First-principles data

ReThB4 (space group Cmmm) was studied in r²SCAN+rVV10, where its energy of formation equals -0.6 eV per atom.

Within r2SCAN, La3MoSi6O18 (space group P3) is found to have an energy of formation of -3.1 eV per atom.

Within r²SCAN+rVV10, AlZn2AgTe4 (space group I-42m) is found to have an energy of formation of -0.5 eV per atom.

Within r²SCAN+rVV10, Al4Ca (space group I4/mmm) is found to have an energy of formation of -0.2 eV per atom.

Within r2SCAN, magnesium hexafluorostannate (space group R-3) is found to have an energy of formation of -3.2 eV per atom.

Within r2SCAN, Ce4Si3S12 (space group R3c) is found to have an energy of formation of -1.7 eV per atom.

pyrite-type cobalt phosphosulfide was studied in r²SCAN+rVV10, where its energy of formation equals -0.6 eV per atom.

NiC6ON2H4Cl2 (space group P2/c) was studied in r²SCAN+rVV10, where its energy of formation equals -0.1 eV per atom.

Tl4TeCl2 (space group I-42d) was studied in r²SCAN+rVV10, where its energy of formation equals -0.8 eV per atom.

Within HSE06, HgAg26F27 (space group Fm-3m) is found to have an energy of formation of -1.1 eV per atom.

Within HSE06, Ba15Zr4Ti12SnO48 (space group R3m) is found to have an energy of formation of -3.2 eV per atom.

Within PBEsol, V7Ti (space group R-3m) is found to have an energy of formation of 0.0 eV per atom.

MoHoO4Br (space group C2/m) was studied in r²SCAN+rVV10, where its energy of formation equals -2.7 eV per atom.

Ga16Zn7MgGe8N32 (space group I-42m) was studied in r²SCANh, where its energy of formation equals -0.5 eV per atom.

cesium hexafluorohafnate (space group P-3m1) was studied in r²SCAN+rVV10, where its energy of formation equals -3.8 eV per atom.

Within r2SCAN, AlFe3Mn4 (space group P4/mmm) is found to have an energy of formation of 0.0 eV per atom.